Computed values

| crystal | space group | system | theory | remark | result |
|---|---|---|---|---|---|
| elementary step cyclo[C(CH2CH3)CH2CH2CH2CH]* → cyclo[C(CH2CH3)CH2CH2CHCH]* + H* on the Ir(111) surface | - | - | harmonic transition-state theory on rev-vdW-DF2 | this method missed its lab check on barriers | base-10 logarithm of the forward reaction rate constant in s⁻¹ at 200 °C 9.8; base-10 logarithm of the forward reaction rate constant in s⁻¹ at 300 °C 10.4; base-10 logarithm of the forward reaction rate constant in s⁻¹ at 400 °C 10.8; common logarithm of the rate constant of the back reaction in s⁻¹ per site, at 300 °C and unit coverages 5.9; log10 of the fraction of gas-phase collisions with the surface that lead to reaction at 300 °C 0.0 |
| surface-hydroxylated anatase TiO2(001) (4.7 OH_t/nm²) | - | surface Ti atom (bonded to 5 O, and to O of the adsorbate; 1.5 Å below the adsorbate-free surface's top heavy atom) beside the adsorbed product of the step O-TiCl3* + H2O → O-TiCl2(OH)* + HCl (earlier: TiCl4 binds at O-H and loses Cl as HCl), θ = 0.78 nm⁻² | r2SCAN on r2SCAN+rVV10 geometries | the real surface's full reconstruction is left out; the product may have lower forms | atoms-in-molecules (AIM) charge on Ti in the ground state 2.34 e; atoms-in-molecules (AIM) charge on Ti with the core vacancy present and its charge counted 2.12 e |
| *CHC(O)CF2O → *CHC(CF2)O + *O over Cu(111) | - | - | optB88-vdW//rev-vdW-DF2 | not checked against measurements | energy change of the surface reaction, each species adsorbed on its own 1.30 eV |
| hydroxylated β-Ga2O3(010) with 5.8 terminal and 5.8 bridging OH/nm² | - | reaction O-H* + (O)2GaEt* → (O)3Ga* + C2H6 (later ligand exchange; following O-H* + GaEt3 → O-GaEt2* + C2H6 and then O-H* + O-GaEt2* → (O)2GaEt* + C2H6; the grafted Ga is bonded to two O and two OH of the surface), 1.37 nm² supercell | rev-vdW-DF2//r2SCAN+rVV10 | r2SCAN+rVV10 missed its lab check on barriers | energy barrier 1.53 eV; reverse activation energy from the adsorbed products 1.31 eV |
| HfSiO4 | I41/amd | interstitial Cu, in the lowest form on its migration path | DFT (PBEsol) | the supercell may bias an open shell's anisotropy; not checked against measurements | minimum eigenvalue of the elastic dipole tensor P(q = +2), electron chemical potential at the VBM (positive for a defect that expands the host) 6.8 eV; intermediate principal value of the elastic dipole tensor (positive = expansive) for charge state +2, Fermi level at the VBM 10.7 eV; highest principal component of the elastic dipole tensor, P_max (charge state +2, Fermi level at the valence band maximum, positive for expansion of the host) 14.4 eV |
| C interstitial located at the Sigma 5 (310)[001] symmetric tilt boundary in fluorite CoSi2 | - | one segregated atom for every 0.89 nm² of boundary | RPBE | not checked against measurements; the host has moments that may be an artifact; the fracture surfaces are metastable | ΔW_sep per solute atom (Rice-Wang), solute at the most stable site of either fracture surface, negative for embrittlement -0.70 eV |
| amorphous 2:1:1 indium-gallium-zinc oxide | - | O atom (bonded to 3 In and 1 Zn at 1.94 to 2.19 Å), defect-free, melt-quenched sample 2 | HSE06 on r2SCAN geometries | such values missed their lab check; a learned potential made the glass | ¹⁷O quadrupole coupling constant (C_Q) -1.73 MHz |
| O vacancy with added H near the interface of amorphous Al2O3 on β-Ga2O3(-201) | - | 1.1 Å deep in a-Al2O3, measured from interface 1 | HSE06 hybrid DFT | one site in one model; a lower structure may be missing; the passivant doesn't stay bonded at the defect; a nearby site is lower; a lower state of another sort isn't counted; not checked against measurements | binding energy (positive if bound) relative to a free H atom (Fermi level at the VBM of β-Ga2O3) 5.28 eV; binding energy (positive if bound) relative to a free H atom (Fermi level at mid-gap of β-Ga2O3) 3.18 eV |
| β-Si3N4 (0001) with surface densities of 6.0 nm⁻² for NH2 and 6.0 nm⁻² for NH | - | surface N atom (bonded to H and Si, and to Hf of the adsorbate; accepting an H bond from N; 0.1 Å above the adsorbate-free surface's top heavy atom) beside the adsorbed product of the step N-Hf(NH2)(NMe2)2* + NH3 → N-Hf(NH2)2(NMe2)* + HNMe2 (earlier: Hf(NMe2)4 binds at N-H and loses NMe2 as HNMe2, then NH3 replaces the grafted group's NMe2 with NH2, releasing HNMe2), θ = 0.67 nm⁻² | PBEsol ΔSCF on r2SCAN+rVV10 geometries | its lab check passed, but had no case like this; the product may have lower forms | binding energy Eb of the nitrogen 1s level with respect to the vacuum level of the surface without adsorbates (calibrated to one measured line) 400.34 eV; N 1s core-level shift with respect to the substrate line -0.21 eV |
| clean p(2×2)-reconstructed Si(100) surface with asymmetric (buckled) dimers after uptake of 3.4 Br atoms/nm² | - | reaction 1/2 Br2(g) → Br(surface), 1.18 nm² supercell | RPBE//r2SCAN+rVV10 | r2SCAN+rVV10 missed its lab check on metals | mean energy of reaction for building up this coverage from zero -1.99 eV; mean energy change of the reaction on going from 1.7 nm⁻² to this coverage -1.97 eV |
| amorphous InGaZnO4 surface model (OH coverage = 6.9 nm⁻²) | - | band of the bend of OH bonded to Ga and In (the 2nd highest in wavenumber of 3 such; one mode per cell), 1.2 nm² surface cell | rev-vdW-DF2 | such values missed their lab check in r2SCAN+rVV10; one small patch, and a learned potential made the glass | harmonic frequency 919 cm^-1 |
| gas-phase ion-pair formation e⁻ + SiBr(NMe2) → Si(NMe2)⁺ + Br⁻ + e⁻ | - | - | PBE0-D3(BJ)//ωB97X-D3(BJ) | not checked against measurements | thermodynamic threshold energy at 0 K 7.06 eV |
| α-quartz SiO2(0001) with a geminal silanol density of 9.7 × 10^14 OH/cm² | - | etch step (*O)2Si(OH)2 + HF(g) + NH3(g) → (*O)SiF(OH)2 + *OH + NH3(g) (HF breaking the Si-O back bond, with NH3 as the proton's relay), 1.44 nm² supercell | transition-state theory on ωB97M-V//r2SCAN+rVV10 | r2SCAN+rVV10 missed its lab check on barriers; a lower path may exist; the products lie above the transition state | log10 of the unimolecular rate constant in s⁻¹ at 25 °C, adsorbed state to transition state -12.8; log10 of the unimolecular rate constant in s⁻¹ at 250 °C, adsorbed state to transition state -2.4; log10 of the unimolecular rate constant in s⁻¹ at 600 °C, adsorbed state to transition state 3.1 |
| Sr-doped monoclinic HfO2 (P21/c) with Sr on 3.12% of cation sites and charge-compensating vacancies on 1.56% of O sites | - | Hf31SrO63 SQS supercell, one configuration, matched to the polar phase's (111) plane at -1% biaxial strain, own lowest-energy orientation | DFT-LDA | not checked against measurements; the monoclinic phase is strongly distorted | minimum pseudocubic lattice parameter 5.007 Å; median of the three pseudocubic lattice parameters 5.110 Å; pseudocubic long-axis length 5.315 Å |
| gaseous GeCl2(acac) | - | name: (acetylacetonato)dichlorogermanium | ωB97M-V//ωB97X-D3(BJ) | not checked against measurements | adiabatic electron affinity (rearranged anion) 3.36 eV |
| amorphous 1:2:1 indium-gallium-zinc oxide | - | Ga atom (bonded to 5 O; 3.30 Å from the defect) at interstitial H (charge -1; as H on metal; nearest metals Zn at 1.6 Å, In at 2.2 Å, Ga at 2.2 Å, Ga at 3.3 Å and Zn at 3.6 Å) | r2SCAN meta-GGA | not checked against measurements; a learned potential made the glass; usually not the lowest form at this charge; includes a lasting rearrangement of the glass; without the cell's charged background, about 0.2 eV higher per unit of positive charge; with the core hole its sign may differ | Ga 1s binding energy shift in the initial-state approximation, relative to the Ga mean in the pristine film 0.55 eV; Ga 1s binding energy shift in the initial-state approximation, relative to the same atom without the defect 0.28 eV |
| gaseous tris(dimethylamido)(methyl)tin (SnMe(NMe2)3) | - | N atom (bonded to 2 C and Sn; one of 3 alike), isolated molecule | r2SCAN+rVV10 | - | d(N–C) 1.45 Å; d(N–Sn) 2.04 Å |
| electron-attachment-induced cleavage of vapor-phase WH2F into neutral WHF and the atomic hydrogen anion | - | - | r2SCAN-D4//ωB97X-D3(BJ) | not checked against measurements | thermodynamic threshold energy at 0 K 2.34 eV |
| alpha-Co | - | substitutional Si impurity | DFT (PBEsol) | the same calculation in RPBE missed its lab check | Ω_rel -0.6 Å3; rate of change of formation energy with (001) in-plane biaxial tensile strain 17 meV/%; strain derivative of the defect formation energy under uniaxial tension along [100] 5 meV/% |
| zinc-blende GaAs | F-43m | Gd on Ga's site, neutral, 1e20 defects/cm³ | HSE06 (partly with r2SCAN force constants) + T-matrix and Boltzmann transport | the same calculation in r2SCAN missed its lab check; from a small supercell, whose images affect the defect strongly | lattice thermal conductivity at 300 K with defect scattering from the mass difference only 31.6 W/(m K); lattice thermal conductivity at 300 K with defect scattering from force-constant changes only 22.7 W/(m K) |
| bare NiAl(110) | - | surface Ni atom (bonded to H, 6 Al and 4 Ni, and to Si of the adsorbate; level with the adsorbate-free surface's top heavy atom; one of 2 alike) beside intact adsorbed SiH3(NMe2), coverage 1.08 per nm² | r2SCAN ΔSCF on r2SCAN+rVV10 geometries | its lab check passed, but had no case like this | nickel 2p3/2 electron binding energy below the Fermi level after calibration against a single experimental peak 853.40 eV; Ni 2p3/2 core-level shift with respect to the substrate line 0.53 eV; initial-state component of the Ni 2p3/2 binding energy shift with respect to the substrate line 0.55 eV; Ni 2p3/2 final-state shift vs. the substrate line -0.02 eV |
| reaction Ru(dmpd)2(g) + 4 chd(g) → Ru(s) + 4 cyclo[CH2CH2CH2CH2CHCH](g) + 7/3 C6H6(g) | - | chd: 1,3-cyclohexadiene, dmpd: 2,4-dimethylpentadienyl | optB88-vdW//rev-vdW-DF2 | this method missed its lab check, putting depositions too far uphill | ΔE_elec of reaction -4.46 eV; reaction free energy at 200 °C with each gas at 1 bar -5.00 eV; reaction free energy at 300 °C with each gas at 1 bar -5.13 eV; reaction free energy at 400 °C with each gas at 1 bar -5.25 eV |
| tetragonal (P42/nmc) HfO2 doped with 6.25 at.% Ti (cation basis) | - | Hf30Ti2O64 SQS supercell, one configuration, matched to the polar phase's (111) plane at -1% biaxial strain, own lowest-energy orientation | DFT (PBEsol) | the same calculation in r2SCAN+rVV10 missed its lab check; the tetragonal cell is distorted, and is tetragonal only on average; linear only in small fields | orientationally averaged static dielectric constant, clamped cell 34.7; out-of-plane static dielectric constant (constant strain, fourfold axis ~55° from the surface normal) 31.9; smallest principal component of the clamped static dielectric tensor 19.4; intermediate principal static dielectric constant (strain-clamped) 37.1; greatest principal value of the static relative permittivity tensor at zero strain change 47.6 |
| bare W(110) surface | - | reaction BCl3 → BCl2* + Cl* (dissociative adsorption), 1.13 nm² supercell | transition-state theory on r2SCAN+rVV10 | this method missed its lab check on barriers | log10 of the rate coefficient in s⁻¹ for crossing the barrier out of the adsorbed state at 100 °C 11.7; log10 of the rate coefficient in s⁻¹ for crossing the barrier out of the adsorbed state at 200 °C 12.1 |
| an isolated pair of neutral La and Au atoms | - | lowest electronic state found, head-on collision, by centre-of-mass energy | scalar-relativistic CCSD(T) | not checked against measurements | distance of closest approach r0 at E = 1 eV 2.047 Å; distance of closest approach r0 at E = 3 eV 1.954 Å; distance of closest approach r0 at E = 10 eV 1.766 Å; distance of closest approach r0 at E = 30 eV 1.539 Å; distance of closest approach r0 at E = 100 eV 1.270 Å; distance of closest approach r0 at E = 300 eV 1.031 Å |
| an adlayer of SiH3 on Si/Ti-terminated C54-TiSi2(131) (axes a < b < c) | - | 1.11 nm² cell | rev-vdW-DF2 | not checked against measurements | average formation energy per adsorbate at a coverage of 0.9 nm⁻², relative to gas-phase SiH4 and H2 -1.44 eV; average formation energy per adsorbate at a coverage of 1.8 nm⁻², relative to gas-phase SiH4 and H2 -1.37 eV; average formation energy per adsorbate at a coverage of 2.7 nm⁻², relative to gas-phase SiH4 and H2 -1.30 eV; average formation energy per adsorbate at a coverage of 3.6 nm⁻², relative to gas-phase SiH4 and H2 -1.12 eV; average formation energy per adsorbate at a coverage of 4.5 nm⁻², relative to gas-phase SiH4 and H2 -1.02 eV; average formation energy per adsorbate at a coverage of 5.4 nm⁻², relative to gas-phase SiH4 and H2 -0.96 eV |
| AlN | P63mc | slip by 1/3[-12-10] on the (10-10) plane, slip plane between atomic planes 1.79 Å apart, p = 10×10²⁰ cm⁻³ | PBEsol on r2SCAN geometries | not checked against measurements | unstable stacking fault energy γ_usf with relaxation only normal to the slip plane 2417 mJ/m² |
| bare (010) surface of NiSi (space group Pnma, b < a and b < c) | - | surface Ni atom (bonded to 5 Si, and to Se of the adsorbate; level with the adsorbate-free surface's top heavy atom) beside reacted H2Se (split into Se (on Ni and Si) and 2 × H (on Si)), θ = 0.89 nm⁻² | PBEsol ΔSCF on r2SCAN+rVV10 geometries | its lab check passed, but had no case like this; the thin slab distorts; the surface is metastable, as it has a lower form; other products may be lower | Ni 2p3/2 core-level shift with respect to the substrate line -0.65 eV |
| regular Si-O bond near the interface of SiO2 on Si0.75Ge0.25(001) strained to Si | - | 0.6 Å into the Si0.75Ge0.25 from interface 1, total charge 0, reaction: Si-O + H2 → Si-H + H-O | r2SCAN meta-GGA | one path at one site in one model; not checked against measurements | back-reaction barrier, Eb,rev 0.60 eV |
| the reaction ring-C6* → chain-C6* on Al/Co-terminated CoAl(110) | - | chain-C6: a chain of bare carbon atoms, ring-C6: a ring of bare carbon atoms | harmonic transition-state theory on optB88-vdW//rev-vdW-DF2 | the same calculation in rev-vdW-DF2 missed its lab check on barriers | base-10 logarithm of the forward reaction rate constant in s⁻¹ at 200 °C 7.1; base-10 logarithm of the forward reaction rate constant in s⁻¹ at 300 °C 8.2; base-10 logarithm of the forward reaction rate constant in s⁻¹ at 400 °C 9.0; log10 of the reverse rate constant in s⁻¹ at 300 °C -10.0 |
| amorphous phase of Hf2Si2O5N2 | - | reaction Hf-N + NH3 → Hf-NH2 + H-N of one molecule with one Hf-N bond, at a typical bond of length 2 Å, where the Hf under attack has 5 O and 1 N neighbors and the departing N has 2 Si and 1 Hf, at 100° and 139° to the bond | r2SCAN on r2SCAN+rVV10 geometries | the same calculation in r2SCAN+rVV10 missed its lab check on reaction energies; a learned potential made the glass; other bonds change too; the search is unsure in glasses with a metal; the attacked bond doesn't fully break | ΔE_rxn (vs. free molecule + empty glass, negative = favourable) 0.61 eV |
| reaction Rh(Me-amd)(CO)2* + O* → Rh(Me-amd)(CO)* + CO2* on Rh(111) | - | Me-amd: N,N'-dimethylacetamidinate | harmonic transition-state theory on RPBE//rev-vdW-DF2 | the saddle is only one stage's, and another may be higher; DFT didn't follow the whole path | log10 of the forward rate coefficient in s⁻¹ per surface site at 200 °C, for unit coverages of the reactants -1.6; log10 of the forward rate coefficient in s⁻¹ per surface site at 300 °C, for unit coverages of the reactants 1.1; log10 of the forward rate coefficient in s⁻¹ per surface site at 400 °C, for unit coverages of the reactants 3.0; common logarithm of the rate constant of the back reaction in s⁻¹ per site, at 300 °C and unit coverages -2.7 |